compound	space group	case	theory	remark	result
(111) CaF2	-	ligand transfer F* + HBr → Br* + HF, which hands Br to a top Ca atom (originally bonded to 7 F), A = 1.52 nm² per surface cell	HSE06-D3(BJ)//r2SCAN+rVV10	r2SCAN+rVV10 missed its lab check on barriers; a barrierless path may exist; a higher saddle may lie on the way; the saddle covers only a later part of the step; the saddle covers only part of the step	activation energy of the reverse reaction, measured from the adsorbed products 0.34 eV
amorphous indium gallium oxide with an atomic In:Ga ratio of 1:1	-	Ga atom (bonded to 4 O; 2.67 Å from the defect) at an O vacancy with one H 2.6 Å away (charge -1; as H on metal; the missing O was bonded to 2 In and 1 Ga; the metals nearest to the vacant site are Ga at 1.6 Å, In at 1.9 Å, In at 2.0 Å, Ga at 3.6 Å and In at 3.7 Å)	LAK on r2SCAN geometries	such values missed their lab check; a learned potential made the glass; metals trap two of the electrons, and in HSE06 such forms are almost never as stable as charge +1	⁷¹Ga NMR quadrupolar coupling parameter C_Q -22.1 MHz
amorphous In-Zn oxide (In:Zn = 1:1)	-	Zn atom (bonded to 5 O at 1.90 to 2.34 Å), defect-free, quenched sample 5	LAK on r2SCAN geometries	such values missed their lab check; a learned potential made the glass	⁶⁷Zn C_Q 23.4 MHz
amorphous Ga-Zn oxide (Ga:Zn = 1:5)	-	Zn atom (neighbours O at 1.87, 1.94 and 1.95 Å; nearest metal Zn at 2.79 Å; 2.41 Å from the defect) at an O vacancy (charge +2; the missing O was bonded to 4 Zn; nearest metals Zn at 2.1 Å, Zn at 2.4 Å, Zn at 2.5 Å, Zn at 2.5 Å and Zn at 3.0 Å)	HSE06 ΔSCF on r2SCAN geometries	not checked against measurements; a learned potential made the glass; without the cell's charged background, about 0.2 eV higher per unit of positive charge	core-electron binding energy shift ΔCEBE of Zn 2p from the Zn mean in the defect-free film 1.15 eV
alpha-niobium dioxide	-	P atom occupying an O lattice site (P_O), 16f site coordinated to 3 Nb atoms, average bond length 2.04 Å, growth conditions giving the lowest formation energy, with P and O chemical potentials of -0.87 and -3.52 eV referenced to the elemental phases	r2SCAN with HSE06 band edges	not checked against measurements	E_f(q = 0, EF = E_VBM) 3.69 eV
C on Si's site with added H near the interface of SiO2 on Si0.75Ge0.25(001) strained to Si	-	3.5 Å into the Si0.75Ge0.25 from interface 1	HSE06	one site in one model; one charge is only metastable; this method missed its lab check	+1/0 trap level above the Si0.75Ge0.25 valence band edge -0.13 eV
GaN(10-10) slab with 3.0 HBr per nm² adsorbed on its originally bare surface	-	removal of one surface atom as NH3(g), A = 0.99 nm² per surface cell	r2SCAN+rVV10	not checked against measurements; an upper bound	lowest removal energy found among the sites, with any ligands supplied by the surface 5.86 eV
bare CoSi2(111), ending in a Si-Co-Si trilayer	-	ordered monolayer of the thiol C8H18S (R-SH → RS* + ½ H2, R = octyl), 5.47 molecules per nm², 2 per cell	rev-vdW-DF2	not checked against measurements	energy change per molecule on reaction of the gas with the uncoated surface (negative if energy is released) -1.25 eV; SAM formation energy per area vs the unfunctionalized surface and gas-phase precursor (favorable when negative) -6.8 eV/nm²; substrate work function before coating 5.31 eV
Pt (platinum)	Fm-3m	free-standing (111) slab, 1.13 nm thick,, 5 layers of atoms, upper face decorated with ordered fluorine adatoms at an areal density of 7.5 nm⁻²	PBEsol	not checked against measurements	energy of adsorption per fluorine atom from 1/2 F2, negative when bound, neglecting zero-point vibrations -1.88 eV
magnesium zinc selenide MgZnSe2	P-4m2	Mo atom occupying a Zn lattice site (Mo_Zn), atomically ordered alloy	HSE06	-	ZPL energy for hole capture by the 0 charge state 1.64 eV; structural relaxation energy after a defect of charge 0 captures a hole 0.42 eV; mean phonon energy of the q → q + 1 hole-capture transition with q = 0 26 meV; lower limit on the Huang–Rhys factor for hole capture by a center of charge 0 15.9; classical barrier ΔEb for non-radiative hole capture in the 0 charge state 0.89 eV; peak photon energy emitted if hole capture by the 0 charge state is radiative 1.22 eV
NH2/H-terminated AlN(10-10) (one NH2 on each top-layer Al, one H on each top-layer N)	-	C atom (in C2H8AlN2; bonded to 3 H and C) of the adsorbed product of the step N-AlEt2* + N2H4 → N-AlEt(NHNH2)* + C2H6 (earlier: AlEt3 monomer binds at N-H and loses Et as C2H6), 1.08 nm⁻² coverage	PBEsol ΔSCF on r2SCAN+rVV10 geometries	not checked against measurements; the product may have lower forms	ΔEB(C 1s) relative to C bound to 3 H and C in the free Al(C2H5)3 molecule -1.48 eV
C at the Σ3 (112)[1-10] coherent twin boundary in bcc W	-	interstitial solute, areal density 1.36 nm⁻²	PBEsol + Landauer transport	the same calculation in r2SCAN missed its lab check on pure metals' clean boundaries; may not be converged	impurity-induced excess boundary resistance (resistance × area) -0.002 fΩ m²; resistance–area product (RA) 0.962 fΩ m²; mean electron reflectivity 47.0 %; conductance per area from the Landauer formula 0.4883 ×10¹⁵ S/m²
amorphous indium zinc oxide with an atomic In:Zn ratio of 5:1	-	In atom (bonded to 6 O; to 5 O without the defect; 2.70 Å from the defect) at interstitial H (charge -1; as a hydroxyl; nearest metals In at 2.4 Å, In at 2.7 Å, In at 2.8 Å, In at 2.8 Å and Zn at 3.2 Å)	r2SCAN	such values missed their lab check, which had only other elements; a learned potential made the glass; it may ionize in a larger cell; metals trap two of the electrons, and in HSE06 such forms are almost never as stable as charge +1; includes a lasting rearrangement of the glass	¹¹⁵In nuclear quadrupole coupling constant (C_Q) -223 MHz; EFG asymmetry parameter η 0.75
vitreous ZnSnO3	-	reaction Sn-O + H2O → Sn-OH + H-O of one molecule with one Sn-O bond, a 2.29-Å bond chosen so that the product is low in energy, with 6 O on the attacked Sn and 2 Zn plus 2 Sn on the leaving O at 97°, 102° and 133° to the bond	r2SCAN on r2SCAN+rVV10 geometries	not checked against measurements; a learned potential made the glass; the search is unsure in glasses with a metal	reactant complex energy with respect to the isolated molecule and the empty glass -0.28 eV
the aqueous reaction H3PO4 + C6H10O3Si2 (SMILES O[Si](O)(O[SiH3])c1ccccc1) → C6H9O6PSi (SMILES O=P(O)(O)O[Si](O)(O)c1ccccc1) + SiH3(OH)	-	undissociated molecules at 1 mol/L in pure water, no explicit solvent	r2SCAN-D4/SMD//B3LYP-D4	checked against only a few measurements	free energy of reaction ΔGr (T = 25 °C) 8.9 kJ mol⁻¹
rutile GeO2 (P42/mnm) with a 2.08% Cl fraction on the O sublattice (1.5×10²¹ cm⁻³)	-	periodic charge-neutral doping, pristine r2SCAN lattice constants, SOC not included	r2SCAN	not checked against measurements	rigid-band Fermi level above the CBM of the pristine host at the same electron density 1.286 eV; density of states at the Fermi energy for a rigid-band model of the pristine host with equal electron density 2.3e+21 per eV per cm³
alpha-germanium selenide	Pnma	Cr in an interstitial position (Cr_i)	HSE06	-	r_min(Cr–Se), charge state q = -1 2.42 Å
reaction Ni(acac)2(g) + 2 BH3(g) → Ni(s) + 2 BH2OC(CH3)(CHC(CH3)(O))(g) + H2(g)	-	acac: acetylacetonate	ωB97M(2) with measured sublimation enthalpies	the same calculation in ωB97M-V missed its lab check	reaction enthalpy ΔH at T = 298 K -3.38 eV
TaN (tantalum nitride)	P-6m2	one Br atom captured by the Ta monovacancy, Br adjacent to 6 N and 7 Ta	r2SCAN	not checked against measurements; the small cell strains the interstitial, raising its energy	binding energy Eb between the vacancy and the Br interstitial (zero-point vibrations omitted, positive if binding is favourable) 7.28 eV; ZPE-corrected binding energy of interstitial bromine to the vacancy (positive for attraction) 7.31 eV
amorphous phase of In-Ga-Zn-O with 1:3:6 cation stoichiometry	-	O atom (neighbours Zn at 1.93 Å (which has 2 O), Zn at 1.95 Å (4 O), Zn at 1.98 Å (4 O), Zn at 2.04 Å (4 O); 2.88 Å from the defect) at an O vacancy holding one H (charge -1; as H on metal; the missing O was bonded to 1 Ga and 3 Zn; nearest metals Zn at 1.5 Å, Ga at 1.7 Å, Zn at 2.0 Å, Zn at 2.3 Å and Ga at 3.4 Å)	r2SCAN	not checked against measurements; a learned potential made the glass; metals trap two of the electrons, and in HSE06 such forms are almost never as stable as charge +1; without the cell's charged background, about 0.2 eV higher per unit of positive charge; with the core hole its sign may differ	initial-state contribution to the O 1s binding energy shift from the average over O atoms in the defect-free film -0.76 eV; initial-state contribution to the O 1s binding energy shift, referenced to the same atom with no defect present -0.60 eV
MoOI* → MoI* + O* on the Mo/Si-terminated (110) surface of tetragonal MoSi2	-	-	rev-vdW-DF2	this method missed its lab check; the saddle has no imaginary mode on a rigid slab	energy barrier for the surface reaction from the adsorbed initial state 1.15 eV
gas-phase protolysis Ru(Me-amd)2(CO)2 + CH3CH(CH3)OH → Ru(CH3CH(CH3)O)(Me-amd)(CO)2 + HMe-amd	-	HMe-amd: N,N'-dimethylacetamidine, Me-amd: N,N'-dimethylacetamidinate	PBE0-D3(BJ)//ωB97X-D3(BJ)	the same calculation in ωB97M-V missed its lab check on activation energies; the saddle lies below the separated products	ΔH‡ (298 K, singlet path, vs. separated reactants) 26.0 kJ mol⁻¹
hydroxylated α-cristobalite SiO2(101) (single silanols, 4.9 OH/nm²)	-	band of the bend of OH bonded to Si (mixed with the Si-O stretch of OH bonded to Si; the higher in wavenumber of 2 such; 2 modes per cell) at the reacting site after the step Zn-O-H* + HfCl4 → Zn-O-HfCl3* + HCl (earlier: ZnMe2 binds at O-H and loses Me as CH4, then H2O replaces the grafted group's Me with OH, releasing CH4), A_cell = 1.6 nm²	rev-vdW-DF2	not checked against measurements; the product may have lower forms	absolute IR intensity A per cell (E-field perpendicular to the surface) 15 km/mol
Si0.5Ge0.5(100) with dimer Si sites terminated by OH and dimer Ge sites by H, in a side-to-side alternating pattern along the row	-	reaction O-H* + Ti(NMe2)4 → O-Ti(NMe2)3* + HNMe2 (first ligand exchange), lateral cell area of 1.22 nm²	r2SCAN+rVV10	not checked against measurements; one random arrangement of the alloy	adsorption energy of the reactant before it reacts (negative values mean binding) -0.95 eV; reaction energy ΔE, separated reactants → separated products -1.46 eV; pre-desorption reaction energy, from separated reactants to adsorbed products -1.79 eV; energy cost of desorbing the gaseous product from the surface 0.33 eV
amorphous indium gallium oxide with an atomic In:Ga ratio of 1:5	-	O atom (bonded to 3 Ga at 1.83 to 1.90 Å), pristine, quenched model 7	LAK on r2SCAN geometries	such values missed their lab check; a learned potential made the glass	¹⁷O NMR quadrupolar coupling parameter C_Q 4.85 MHz
Cl-terminated Si(111) with one Cl per top-layer Si atom	-	etch step (*Si)3SiCl + H(g) → (*Si)2SiHCl + *Si• (H• breaking the Si-Si back bond), A = 1.15 nm² per surface cell	RPBE//r2SCAN+rVV10	not checked against measurements	ΔE_ads before reaction (negative if bound) 0.07 eV; E(product) − E(separated reactants) -0.31 eV
precursor complex in the gas-phase ligand metathesis of NbI5 with SiH(CH3)3 giving NbHI4 and SiI(CH3)3	-	calculated as a singlet	PBE0-D3(BJ)//ωB97X-D3(BJ)	not checked against measurements	298 K enthalpy referenced to the isolated reactants -54.1 kJ mol⁻¹
symmetric Σ9 (221)[1-10] tilt boundary with Mo-for-Ni substitution in NiAl (CsCl prototype)	-	solute coverage of 1.35 nm⁻²	PBEsol	not checked against measurements; a lower structure may exist	E_seg at the most stable site vs. the same site type in bulk NiAl (negative if bound) -0.47 eV
clean InP(111)A-(2×2) surface	-	reaction Si2H6(g) → SiH3* + SiH3* (dissociative adsorption; SiH3 goes to the In atom and SiH3 to the P atom) at two bonded surface atoms (bare In and bare P), lateral cell area of 1.80 nm²	ωB97M-V//r2SCAN+rVV10	r2SCAN+rVV10 missed its lab check on barriers	transition-state energy relative to the adsorbed state 1.58 eV; ETS − E(separated reactants) 1.08 eV; reverse reaction barrier 1.66 eV; overall energy barrier (largest rise from any state to a later one) 1.58 eV
amorphous phase of In-Ga-Zn-O with 3:1:1 cation stoichiometry	-	O atom (bonded to 4 In; 3.40 Å from the defect) at an O vacancy (charge +2; the missing O was bonded to 2 In and 1 Ga; nearest metals Ga at 2.1 Å, In at 2.2 Å, In at 2.3 Å, In at 3.1 Å and Zn at 3.4 Å)	r2SCAN	not checked against measurements; a learned potential made the glass; without the cell's charged background, about 0.2 eV higher per unit of positive charge; with the core hole its sign may differ	initial-state contribution to the O 1s binding energy shift from the average over O atoms in the defect-free film -0.34 eV; initial-state contribution to the O 1s binding energy shift, referenced to the same atom with no defect present -0.30 eV
HfZrO4 (HZO)	Pc	Y atom occupying a Hf lattice site paired with a Sr atom occupying a Hf lattice site (Y_Hf–Sr_Hf), atomically ordered alloy, global-minimum geometry for each charge state q	r2SCAN	not checked against measurements	lowest principal elastic dipole moment at charge -1 and EF = Ev (positive sign: defect expands the lattice) 22.9 eV; intermediate principal value of the elastic dipole tensor (positive = expansive) for charge state -1, Fermi level at the VBM 27.9 eV; maximum eigenvalue of the elastic dipole tensor Pij for q = -1 and EF = E_VBM (positive = expansive) 33.0 eV
the reaction Ni(acac)2* → Ni(CH3C(O)CHC(CH2)O)(acac)* + H* on Ni/Si-terminated NiSi(111) precovered with 2.6 N(CH3)2 per nm²	-	1.54 nm² cell, acac: acetylacetonate	rev-vdW-DF2	this method missed its lab check on clean surfaces' barriers; the layer rearranges into a higher form than its reference, and a lower one may exist; an adsorbed state may be short-lived; a lower path, on which other bonds change too, may exist; only an estimate, as no saddle converged	energy barrier for the surface reaction from the adsorbed initial state 1.50 eV